Calculated properties

the gas-phase ion-pair formation e⁻ + In(OH)(Me-amd)2 → In(Me-amd)2⁺ + OH⁻ + e⁻ (Me-amd: N,N'-dimethylacetamidinato) was studied in ωB97M-V//ωB97X-D3(BJ) (remark: not checked against measurements), where its 0 K thermochemical threshold energy equals 7.03 eV.